DFT-r2SCAN gives Ni substituting for Bi (site 2 of 2) in GeBi4Te7 in P-3m1 (1 in 12) (remark: doubtful: the moment doesn't fit the electron count, so bands are partly filled on this k-mesh) a net spin moment of the cell of 1.127 μB and a largest spin moment on one atom of 1.015 μB.

mBEEF gives P at the Te position (P_Te) (site 1 of 3) in Mg2CdTe3 in Cc, no. 9 (1 out of 18) (remark: doubtful: it includes the strain energy of another functional's geometry) a substitution energy of 2.2 eV.

TASK predicts that the (110) surface of Cs3BP2 in C2/c, no. 15 (slab thickness = 19.8 Å) (remark: doubtful: the result may have an error that comes from the set-up or the analysis) has a calculated band gap of 2.1 eV.

DFT-PBEsol predicts that Fe4Pt2Pd2Ni in C2/m, no. 12 has a lowest optical phonon at the zone centre (negative if imaginary) of 93.27 cm⁻¹.

SOGGA11 predicts that a neutral Ba vacancy in Ba6Ga5O in R-3c (24-atom cell) (remark: doubtful: the average over energy may be far from the value at the Fermi level itself, and can even change the other way) has a density of states within about 0.4 eV of the Fermi level of 0.439 states/eV per atom.

rVV10 predicts that a neutral Sc vacancy (V_Sc) (site 1 of 2) in Sc2BiSbTe6 in Cm, no. 8 (30 atoms/cell) (remark: doubtful) has a net spin moment of the cell of 0.315 μB and a largest spin moment on one atom of 0.064 μB.

DFT-PBEsol predicts that neutral N at an interstitial site (N_i) in W5Mo3 in R32, no. 155 (32-atom supercell, W-rich conditions) has a formation energy of 0.0 eV.

HSE12s predicts that a neutral single vacancy (V_C) in AA-stacked graphite (carbon) (72 atoms/cell) has a calculated gap between filled and empty levels of 0.000 eV.

DFT (LDA) gives Mg4Pd5Bi in P4/mmm, no. 123 a density of states within about 0.2 eV of the Fermi level of 0.357 states/eV per atom.

r²SCAN+D3(BJ)-ATM gives the (100) surface of AgCu4Al2 in I4/mmm (7.5 Å film) a density of states within about 0.2 eV of the Fermi level of 0.285 states/eV per atom.

DFT-PBEsol predicts that the (110) surface of Mg5PdCu4 in P4/mmm, no. 123 (slab thickness = 4.4 Å) has a density of states within about 0.2 eV of the Fermi level of 0.482 states/eV per atom.

HSE06+D3(BJ) predicts that a neutral Hf vacancy (Vac_Hf) (next to 1 S and 5 Se) in Hf3VS2Se6 in Cm, no. 8 (36 atoms/cell) has a net spin moment of the cell of 5.547 μB and a largest spin moment on one atom of 1.189 μB.

DFT (LDA) predicts that the (100) surface of Cu8Se in I4/mmm (15.6 Å film) (remark: doubtful: it includes the strain energy of another functional's geometry) has a surface energy of 1.9 J/m².

DFT-r2SCAN gives Ti at the vanadium position (Ti_V) (8-fold site) in V3Ag2 in I4/mmm, no. 139 (1 out of 15) a lattice constant a of 3.048 Å, a lattice constant c of 16.16 Å, a mean distance from the doped site to its 8 nearest neighbours of 2.609 Å and a change in volume per atom of 0.832 %.

vdW-DF2 predicts that the (11-20) surface of LaCoPoO6 in P312 (10.4 Å film) has an ionization energy of 5.9 eV.

MACE-MPA-0 (machine-learned potential) gives B8C4SeS3 in C2, no. 5 a transverse speed of sound in a polycrystal of 6.034 km/s and an elastic Debye temperature of 941.0 K.

DFT-PBEsol gives Nb4Mo2SiGe3 in Amm2 a volume of 16 Å³ per atom.

HISS predicts that Ba4Zr3O10 in I4/mmm, no. 139 has a calculated widest gap near the Fermi level of 5.491 eV and a calculated gap between filled and empty levels of 5.491 eV.

DFT-HSE06 gives the (11-20) surface of InAlNSb in P3m1 (3.9 Å film) (remark: doubtful: this k-mesh is coarse for a metal) an ionization energy of 5.6 eV.

BEEF-vdW predicts that a (11-20) film of In4P3As (about 10 Å thick ({110} on the underlying cubic axes), with Sb for the outermost As) has an ionization energy of 5.3 eV.

DFT-r2SCAN gives the (100) surface of CaMnIrGe2 in I-4m2 (6.0 Å film) a surface energy of 1.4 J/m².

MACE-MPA-0 (machine-learned potential) predicts that TaNbN2 in P-6m2, no. 187 has a bulk modulus of 404 GPa.

CHGNet 0.3.0 (machine-learned potential) predicts that Ir8Al7Co in Fd-3m, no. 227 (distant pair) has an interaction energy of the pair (negative for attraction) of 0.100 eV.

r²SCAN+SOC predicts that Re substituting for Mo in TiMo2AlC2 in P63/mmc (1 in 16) has a density of states within about 0.4 eV of the Fermi level of 0.432 states/eV per atom.